1. α-cristobalite SiO2(101) slab bearing 4.9 single silanols (≡Si-OH) per square nanometer of surface, band of the rock of CH3 bonded to N (mixed with the antisymmetric deformation of CH3 bonded to N; the highest in wavenumber of 3 such; 3 modes per cell) at the reacting site after the step La-O-H* + Hf(NMe2)4 → La-O-Hf(NMe2)3* + HNMe2 (earlier: LaCp3 binds at O-H and loses Cp as CpH, then H2O replaces the grafted group's Cp with OH, releasing CpH (twice)), cell area 1.6 nm²: r2SCAN+rVV10 (remark: other bonds also changed, which the equation doesn't show; the product may have lower forms) share of the named motion in the band 68 %
2. hydroxylated α-Al2O3(0001) surface with 15.3 bridging OH groups per nm², band of the Si-Cl stretch of Cl bonded to Si (mixed with the motion of the slab's own bonds; one mode per cell) at the reacting site after the step O-H* + SiH2Cl2 → O-SiH2Cl* + HCl, cell area 1.4 nm²: r2SCAN+rVV10 (remark: the product may have lower forms; less sure, as it couples to atoms that were held) share of the named motion in the band 50 %
3. clean (110) surface of molybdenum, band of the wag of CH2 bonded to C and two Mo (mixed with the wag of CH2 bonded to C and three Mo; one mode per cell) at the reacting site after the step Et* → CH2=CH2* + H* (earlier: Et is adsorbed alone), cell area 1.1 nm²: r2SCAN+rVV10 (remark: the product may have lower forms) share of the named motion in the band 44 %
4. Ru(0001) with 0.25 ML of O in hcp hollows, (2×2), band of the rock of CH3 bonded to N (mixed with the antisymmetric N-C stretch of CH3 bonded to N; the lower in wavenumber of 2 such; 12 modes per cell) at the reacting site after the step Ti(NMe2)4 → Ti(NMe2)3* + NMe2*, cell area 1.0 nm²: r2SCAN+rVV10 (remark: the product may have lower forms) share of the named motion in the band 79 %
5. clean (111) surface of iridium, band of the skeletal bend at CH bonded to two C and Ru (mixed with the antisymmetric Ru-C stretch of CH bonded to two C and Ru; the lower in wavenumber of 2 such; 2 modes per cell) at the reacting site after the step RuCp2 → Ru(C5H5)* + C5H5*, cell area 1.0 nm²: r2SCAN+rVV10 (remark: the product may have lower forms) share of the named motion in the band 75 %
6. hydroxylated m-HfO2(-111) surface (OH coverage: 2.3 nm⁻² terminal, 2.3 nm⁻² bridging), band of the bend of SiH bonded to Hf and two O (mixed with the antisymmetric Hf-O stretch of O bonded to three Hf and Si; wag of H bonded to Hf and Si; one mode per cell) at the reacting site after the step O-H* + SiH3(NSi2H6) → O-SiH3* + disilazane, cell area 1.3 nm²: r2SCAN+rVV10 (remark: the product may have lower forms; less sure, as it couples to atoms that were held) share of the named motion in the band 27 %
7. β-phase Si3N4 (0001) surface with areal densities of 6.0 NH2/nm² and 6.0 NH/nm², band of the twist of CH2 bonded to C and Ru (mixed with the rock of CH2 bonded to C and Ru; the lower in wavenumber of 2 such; one mode per cell) at the reacting site after the step Ru(dmbd)(CO)3 → Ru(dmbd)(CO)2* + CO (dmbd = 2,3-dimethylbutadiene), cell area 1.5 nm²: r2SCAN+rVV10 (remark: the product may have lower forms) share of the named motion in the band 47 %
8. hydroxylated h-La2O3(0001) (10.0 OH nm⁻²), band of the bend of OH bonded to two La (mixed with the bend of OH bonded to three La; the 2nd highest in wavenumber of 3 such; one mode per cell) at the reacting site before the step O-H* + MoO2Cl2 → O-MoO2Cl* + HCl, cell area 1.2 nm²: r2SCAN+rVV10 (remark: one of several forms of this termination) share of the named motion in the band 50 %